crystal	space group	case	functional	remark	result
bare TiSi$_{2}$ (C54) (001)	-	HfCl4 adsorbed on a full inhibitor layer of ethanol (bound by EtOH → C2H5O* + H*; 5.1 per nm²), less one molecule per cell,, 1.57 nm² cell	transition-state theory on optB88-vdW//r2SCAN+rVV10	not checked against measurements; the slab has a lower form; with estimated vibrations	molecular desorption activation energy from the local Arrhenius slope at 250 °C 0.60 eV; log10 of the molecular desorption rate constant in s⁻¹ at 150 °C 9.4; log10 of the molecular desorption rate constant in s⁻¹ at 250 °C 10.7; log10 of the molecular desorption rate constant in s⁻¹ at 350 °C 11.6
SiBr$_{4}$ adsorbed at the bare (110) facet of RuAl	-	coverage 1.00 per nm², intact	vdW-DF2	the same calculation in r2SCAN+rVV10 missed its lab check; at best metastable, as a reacted form is lower in r2SCAN+rVV10	adsorption energy (negative if bound) -0.69 eV
atomic N adsorbed on α-cristobalite SiO2(101) with 2.4 OSiMe3 and 2.4 OH per nm²	-	coverage 0.61 per nm², reacted: CH3N (with CH3 from the surface, on Si)	rev-vdW-DF2//r2SCAN+rVV10	not checked against measurements; one of several forms of this termination; other products may be lower	reactive adsorption energy E$_{ads}$ vs. gas-phase adsorbate (more negative = stronger binding) -3.91 eV
amorphous In-Ga-Zn oxide (In:Ga:Zn = 1:3:2)	-	24 Zn atoms, defect-free, quenched sample 3	r2SCAN with semicore states	such values missed their lab check; a learned potential made the glass	absolute zinc-67 quadrupolar coupling C_Q averaged over all zinc atoms 23.1 MHz; average absolute nuclear quadrupole coupling constant (C_Q) of ⁶⁷Zn for the 15 sites with 4-fold oxygen coordination 22.0 MHz; average absolute nuclear quadrupole coupling constant (C_Q) of ⁶⁷Zn for the 7 sites with 5-fold oxygen coordination 17.8 MHz
Be and Ge co-doped wurtzite GaN (8.33% and 8.33% of cation sites, respectively)	-	stress-free, one quasi-random Ga40Be4Ge4N48 cell, single domain	r2SCAN	not checked against measurements	elastic stiffness C$_{11}$ 365 GPa; elastic stiffness C$_{12}$ 128 GPa; elastic stiffness C$_{13}$ 92 GPa; elastic stiffness C$_{33}$ 393 GPa; elastic stiffness C$_{44}$ 100 GPa
bare W(110)	-	tetrakis(dimethylamido)hafnium adsorbed on a full inhibitor layer of CF3COOH (bound by CF3COOH → C2OF3* + O* + ½ H2; 3.4 per nm²), less one molecule per cell,, 1.48 nm² cell	optB88-vdW//r2SCAN+rVV10	not checked against measurements; the adsorbed precursor is ionized, so this holds only at about one per cell	molecular ΔE$_{ads}$ (negative for binding) -1.67 eV
amorphous In-Ga-Zn oxide (In:Ga:Zn = 5:1:3)	-	O atom (bonded to 1 In, 1 Ga and 2 Zn; 3.93 Å from the defect) at interstitial H (charge +1; as a hydroxyl; nearest metals Zn at 2.3 Å, Zn at 2.6 Å, In at 2.6 Å, In at 2.6 Å and Ga at 2.8 Å)	HSE06 on r2SCAN geometries	such values missed their lab check; a learned potential made the glass	electric quadrupole coupling constant C_Q of the O-17 nucleus -2.71 MHz
bare MgO(100)	-	N atom (bonded to 2 C and Ti, and to Mg of the surface; N-C 1.46 Å, N-Ti 1.96 Å, N-surface Mg 2.36 Å) of intact adsorbed Ti(NMe2)4, coverage 0.71 per nm²	r2SCAN on r2SCAN+rVV10 geometries	-	ground-state partial charge on N from Bader analysis -1.27 e; final-state partial charge on N from Bader analysis, including the charge of the core hole -1.20 e; adsorbate's uptake of Bader electrons in response to core ionisation (overstates the charge transfer) 0.15
transition state in the aqueous oxidation of the Si-Ge bond of SiH2(GeH3)-GeH3 (a cluster model of SiGe) by H2O2 with H3O⁺	-	3 further explicit waters, etchant at 1 mol/L, its parts already together, one-step oxidation; at this point: Si-O forms, Ge-O forms, Si-Ge breaks, O-O breaks and 2 H transfers	B3LYP-D4/C-PCM	-	silicon–germanium separation along the bond to the leaving group 2.462 angstrom; abs(ν$_{imag}$) 422 cm⁻¹; Si-O distance (forming bond) 1.902 angstrom; attack angle relative to the bond to the leaving group 76 °
polar orthorhombic HfO$_{2}$ (space group Pca2_1) with 12.5% of the cations replaced by Gd and 12.5% by Nb	-	stress-free, one quasi-random Hf24Gd4Nb4O64 cell	r2SCAN	not checked against measurements	unit-cell parameter a 5.282 angstrom; b 5.067 angstrom; cell length c 5.097 angstrom
polar Pca2₁ phase of Hf$_{0.5}$Zr$_{0.5}$O$_{2}$ with 6.25 cat.% Ti	-	(001) film at -2% biaxial strain, one quasi-random Hf15Zr15Ti2O64 cell, uniform polarization reversal through the tetragonal structure	LDA	not checked against measurements	transition-state energy for polarization switching, relative to the initial polar state 60.1 meV per formula unit; relative energy of the reversed state (initial state = 0, dopants not redistributed) 2.5 meV per formula unit; P$_{s}$ along c (ΔP/2) 63.4 μC/cm2
MoSi2-type CuHf$_{2}$	I4/mmm, no. 139	r2SCAN structure	r2SCAN + Boltzmann transport with a constant mean free path	not checked against measurements	transverse orbital magnetoresistance ratio averaged over three axes for field times mean free path of 100 T nm 2.1 %; transverse orbital magnetoresistance ratio averaged over three axes for field times mean free path of 1000 T nm 51 %; longitudinal orbital magnetoresistance Δρ/ρ at Bℓ = 100 T nm, averaged over three axes 1.1 %; longitudinal orbital magnetoresistance Δρ/ρ at Bℓ = 1000 T nm, averaged over three axes 18 %
reduced-density amorphous InGaZnO$_{4}$ (ρ = 5.53 g cm⁻³)	-	H atom (of a hydroxyl; nearest O at 0.968 and 2.88 Å; its O has Zn at 2.03 Å (which has 4 O), Zn at 2.05 Å (4 O), In at 2.47 Å (6 O)) at interstitial H (charge +1; as a hydroxyl; nearest metals Zn at 2.5 Å, Zn at 2.5 Å, In at 2.8 Å, Zn at 3.4 Å and In at 3.5 Å)	r2SCAN	such values missed their lab check, which had only other elements; a learned potential made the glass	electric quadrupole coupling constant C_Q of the ²H nucleus 0.303 MHz; EFG asymmetry parameter η 0.02
monoclinic hafnium(IV) oxide	P2$_{1}$/c, no. 14	S-on-O substitution, on the O site with 3 Hf neighbours at a mean 2.08 Å, net spin 1 μB at charge +1 and 0 μB at charge 0	r2SCAN + one-dimensional multiphonon theory with HSE06 coupling	it has rearranged away from the named sites; one charge is never the lowest (negative U); the host also self-traps holes; depends on where the coupling is taken; such values missed their lab check badly, and real capture can be far faster	direct NMP hole capture cross section, 300 K, charge state 0 1.1e-14 cm²
the gas-phase dissociative electron attachment e⁻ + ZrF4(SMe2) → ZrF3(SMe2)⁻ + F	-	-	r2SCAN-D4//ωB97X-D3(BJ)	not checked against measurements; a ground state's spin is unsure	thermochemical threshold E$_{th}$(0 K) 6.38 eV
[Ni(CH$_{3}$S)(H$_{2}$O)$_{5}$]+ in aqueous media	-	octahedral, triplet, ligand bound by 1 thiol S; ligand, in any protonation state: methanethiolate	ωB97M-V/SMD//B3LYP-D4 with no outer waters	-	Wiberg bond order from Ni to the ligand's thiol S 0.40; min. Ni–O(aqua) Wiberg bond order (WBO) 0.12; greatest Ni–O$_{w}$ Wiberg index among the water ligands 0.15
gaseous Ru(allyl)Cl(CO)3⁺	-	doublet, cation of: (allyl)tricarbonylchlororuthenium	ωB97X-D3(BJ)	-	zero-point vibrational energy 2.704 eV
ZnF$_{2}$(110) facet	-	reaction Zn* + 2 F* + 2 H(Me2amd)(g) → Zn vacancy + Zn(Me2amd)2(g) + 2 HF(g) (Me2amd = N,N'-dimethylacetamidinate) at a top Zn atom (originally bonded to 5 F), 1.65 nm² cell	RPBE//r2SCAN+rVV10	r2SCAN+rVV10 missed its lab check on which materials etch	overall reaction energy, normalized per atom removed 2.16 eV
electron-attachment-induced cleavage of vapor-phase SbClBr into neutral SbBr and the atomic chlorine anion	-	-	PBE0-D3(BJ)//ωB97X-D3(BJ)	not checked against measurements	thermochemical threshold E$_{th}$(0 K) -0.30 eV
rhodium monosilicide	Pnma, no. 62	Al-on-Rh substitution	PBEsol	not checked against measurements	relative formation energy of Al (most stable site = 0) under extreme Rh-rich conditions, at which a native defect forms at no energy cost 4.82 eV; relative formation energy of Al (most stable site = 0) under extreme Si-rich conditions, at which a native defect forms at no energy cost 0.00 eV; relative formation energy of Al (most stable site = 0) at chemical potentials midway between the two limits 1.81 eV
HfO$_{2}$:Al (6.25 cat%) in the monoclinic P21/c phase with compensating V_O on 1.56% of sites	-	clamped to the polar phase's (001) plane at 0% biaxial strain, in its own lowest orientation, one quasi-random Hf30Al2O63 cell	PBEsol	not checked against measurements	shortest cell edge in the pseudocubic setting 4.998 angstrom; middle pseudocubic lattice parameter 5.219 angstrom; max(a$_{pc}$, b$_{pc}$, c$_{pc}$) 5.251 angstrom
SiF* + * → F* + Si* on Mo(321), with * a surface site	-	-	harmonic transition-state theory on optB88-vdW//rev-vdW-DF2	the same calculation in rev-vdW-DF2 missed its lab check on barriers	log10 of the forward rate coefficient in s⁻¹ at 200 °C 7.5; log10 of the forward rate coefficient in s⁻¹ at 300 °C 8.4; log10 of the forward rate coefficient in s⁻¹ at 400 °C 9.0; lg(k$_{rev}$/s⁻¹) at 300 °C, site-normalised, unit coverages 2.3
Rh/Rh via interface, fcc (111) on both sides, with 3.6 B atoms/nm² at the interface	-	listed from the bottom up, close-packed rows parallel, the two leads aligned	r2SCAN + Landauer transport	this method missed its lab check on sharp joins of pure metals; an idealized interface; it has moments that may be an artifact	ASR (area-specific resistance) 0.129 fΩ m²; average probability of electron reflection 21.9 %; area-normalized Landauer conductance 1.697 ×10¹⁵ S/m²
hcp ruthenium (10$\bar{1}$1) surface with 16.2 oxygen atoms per square nanometer, deposited at random sites and annealed	-	mean of 2 samples, cut with its top layer 0.34 Å above the next, 105 Å² surface cell	r2SCAN	-	d(Ru–O), mean over bonds between added atoms and substrate 1.98 angstrom